Computed values

W (110), bare, reaction [C4H7O]* + Hf(MeCp)2Me(OMe) → Me* + [C4H7O]Hf(MeCp)2(OMe)* (Hf(MeCp)2Me(OMe) = methoxo(methyl)bis(methylcyclopentadienyl)hafnium) at a full inhibitor layer of butanal (bound by butanal → C4H7O* + ½ H2; 4.0 per nm²), supercell area of 1.48 nm² by optB88-vdW//r2SCAN+rVV10 (remark: not checked against measurements; a product has no bond to the surface, and might desorb) → reaction energy from the separated reactants to the adsorbed products -0.78 eV
Pbcn HfO$_2$, epitaxially strained to the (101) plane of the polar phase at +1% biaxial strain, in its own lowest-energy orientation by DFT-PBEsol (remark: not checked against measurements) → calculated electronic band gap 4.61 eV
amorphous In-Ga-Zn oxide (In:Ga:Zn = 2:1:1), Zn atom (bonded to 4 O; 2.72 Å from the defect) at an O vacancy holding one H (charge -1; as H on metal; the missing O was bonded to 2 In and 1 Ga; nearest metals In at 1.9 Å, Ga at 2.1 Å, In at 2.3 Å, Zn at 2.7 Å and Zn at 3.2 Å) by DFT-r2SCAN (remark: such values missed their lab check; a learned potential made the glass; it may ionize in a larger cell; metals trap two of the electrons, and in HSE06 such forms are almost never as stable as charge +1) → nuclear quadrupole coupling constant C_Q of ⁶⁷Zn -23.0 MHz, quadrupolar asymmetry parameter η$_Q$ 0.64
interstitial H in amorphous In-Ga-Zn oxide (In:Ga:Zn = 4:1:1), 174-atom sample no. 4, Fermi level at the conduction band minimum, against ½H2 by HISS (remark: a learned potential made the glass; the activation energy is too high, to judge by measurements) → E$_f$ + E$_m$ (lowest formation energy, long-range migration barrier), q = +1 0.29 eV